hydroxylated monoclinic HfO2(-111), with 2.3 terminal OH and 2.3 bridging OH per nm², then modified (OH replaced by Cl: 3.1 per nm²), recoil ejection of Hf from the surface, kick along the outward normal to the Hf atom, which has 5 Hf-O and 2 Hf-Cl bonds to the surface and lies 1.83 Å below the highest atom, 1.31 nm² cell at 0 K, one trajectory after a recoil of 20.13 eV, the departing fragment being the kicked atoms with any ligands that hung on them, less any that have broken away by r2SCAN molecular dynamics -> kinetic energy of the departing fragment along the normal (at 167.8 fs) 0.40 eV, kinetic energy of the departing fragment along the normal (at 215.8 fs) 1.82 eV, kinetic energy of the departing fragment along the normal (at 253.3 fs) 1.59 eV, kinetic energy of the departing fragment along the normal (at 292.3 fs) 1.35 eV
monoclinic ZrO2(-111) after fluorination to a coverage of 18.0 F/nm², recoil ejection of ZrF from the surface, outward normal recoil of the entire ZrF group, E = 15.45 eV (3 Zr-O + 4 Zr-F bonds to the substrate, Zr depth 1.80 Å from the topmost atom), 1.33 nm² lateral cell, 0 K, 1 trajectory, ejected fragment = kicked atoms + ligands carried along − any that split off by r2SCAN molecular dynamics -> kinetic energy of the departing fragment along the normal (at 10.01 fs) 14.32 eV, kinetic energy of the departing fragment along the normal (at 21.14 fs) 11.96 eV, kinetic energy of the departing fragment along the normal (at 33.34 fs) 9.37 eV, kinetic energy of the departing fragment along the normal (at 46.36 fs) 6.72 eV, kinetic energy of the departing fragment along the normal (at 60.92 fs) 4.80 eV, kinetic energy of the departing fragment along the normal (at 78.3 fs) 4.39 eV
O-modified W(110) (3.5 O nm⁻² added to the bare surface), recoil ejection of WO from the surface, WO kicked as a unit along the outward surface normal, shared ligands included, 10 W-W and 2 O-W surface bonds, W 1.15 Å below the topmost atom, 0.85 nm² supercell, T = 0 K, one 11.77 eV recoil trajectory, fragment taken as the kicked atoms with whatever ligands clung to them, less any lost by r2SCAN molecular dynamics -> kinetic energy of the departing fragment along the normal (at 195.16 fs) 0.77 eV, kinetic energy of the departing fragment along the normal (at 267.15 fs) 0.46 eV, kinetic energy of the departing fragment along the normal (at 363.15 fs) 0.28 eV